Calculated properties

formula	symmetry	theory	elastic constant C44 [GPa]
Ti4ZnGeC2	P-6m2	PET-MAD-S 1.6 (machine-learned potential)	79.24